First-principles data

r2SCAN+rVV10 run on bare InN(10-10), reaction AlCl3(g) → AlCl2* + Cl* (dissociative adsorption; AlCl2 goes to the N atom and Cl to the In atom) at two bonded surface atoms (bare In and bare N), 1.61 nm² surface cell (remark: the saddle may be that of another motion) finished: R(Al-N) in the transition-state geometry, new bond = 1.77 Å, R(Cl-In) in the transition-state geometry, new bond = 2.54 Å, TS bond length of the Al–Cl bond that is cleaved = 3.61 Å, lower bound on the TS imaginary frequency = 38 cm⁻¹